First-principles data

amorphous InGaZnO4 (cooled at 3 K/ps), In atom (bonded to 5 O; 3.79 Å from the defect) at interstitial H (charge +1; as a hydroxyl; nearest metals Zn at 2.5 Å, Zn at 2.6 Å, In at 2.7 Å, Zn at 2.9 Å and Zn at 3.0 Å) by HSE06 on r²SCAN geometries (remark: such values missed their lab check, which had only other elements; a learned potential made the glass) => quadrupole coupling C_Q of ¹¹⁵In -154 MHz